DFT results

formula; symmetry; theory; remark; lowest optical phonon at the zone centre (negative if imaginary) [cm⁻¹]
rhombohedral AlIn4P3As2; R3m; PET-OMAD-S+D3(BJ) (machine-learned potential); -; 32.74
WIrO4; Cmmm; PET-MAD-S 1.6 (machine-learned potential); -; 103.3
monoclinic Bi4SSe3Te2; C2/m; PET-MAD-S 1.6+D3(BJ) (machine-learned potential); -; 37.25
GaAlNP; P3m1; DFT-PBEsol; -; 72.59
monoclinic ordered Ta0.5Nb0.5Al3; C2/m; SevenNet-0 (machine-learned potential); -; 82.23
trigonal Al3CuPt; P3m1; EAM (force field); doubtful: it relaxed to a cell whose proportions differ from the given one's by over 8%; 61.57
orthorhombic Ag2Na3Cl5; Immm; PET-OMat-S (machine-learned potential); -; 34.93
monoclinic BiSbSeTe2; P2/m; PBE+D3(BJ); -; 43.56
PdSeS; Pca21; DFT-PBEsol; -; 30.11
monoclinic ordered Cd0.5Zn0.5Cl2; C2/m; PBEsol+D3(BJ); -; 60.55
tetragonal Al2NiTa; I-4m2; PET-OMat-S (machine-learned potential); -; 130.8
monoclinic ordered Sb2S1.5Te1.5; C2/m; PET-OMat-S (machine-learned potential); doubtful: it relaxed to a cell whose proportions differ from the given one's by over 8%; 27.57
monoclinic ordered RuGe0.5Si0.5; P21; DFT-PBEsol; -; 136.1
rhombohedral Zn2HgCd2S5; R3m; PET-MAD-S 1.6 (machine-learned potential); -; 20.98
orthorhombic ordered Hf0.5Ti0.5N; Pmmn; MACE-MPA-0 (machine-learned potential); -; 110.1
CoPdSi2; P21; PET-OMat-S (machine-learned potential); -; 97.11
orthorhombic Co2WHfSi2; Pmc21; PET-OMat-S (machine-learned potential); -; 103.2
graphite (C); P63/mmc; DFT (LDA); -; 46.70
MgZn4O5; I-4; MACE-MPA-0 (machine-learned potential); -; 126.8
monoclinic W6Ta; C2/m; DFT-PBEsol; -; 121.0
orthorhombic WVN2; Imm2; DFT-PBEsol; -; 246.5
trigonal Cd2PI; P3m1; PET-OMAD-S+D3(BJ) (machine-learned potential); -; 32.82
monoclinic Ag3LiBr4; C2/m; DFT-PBE; -; 29.56
monoclinic BiSb3Te6; Pm; PET-OMat-S+D3(BJ) (machine-learned potential); -; 36.57
monoclinic Fe2SbAsS2; Pc; MACE-MPA-0 (machine-learned potential); -; 108.7
tetragonal MnCuKS2; I-4m2; DFT-PBEsol; -; 86.64
monoclinic Sn3ZrS8; P2/m; MACE-MPA-0+D3(BJ) (machine-learned potential); -; 34.86
hexagonal YLa; P-6m2; SevenNet-l3i5 (machine-learned potential); -; 49.06
tetragonal ordered Mg0.8Cd0.2S; I-4m2; PET-OMAD-S+D3(BJ) (machine-learned potential); -; 49.41
ZrSnS2Se2; Pm; PET-OMat-S+D3(BJ) (machine-learned potential); -; 48.43
monoclinic TaAsP; C2/m; DFT-PBEsol; -; 129.0
trigonal WTiCN; P3m1; PET-MAD-S 1.6 (machine-learned potential); -; 203.9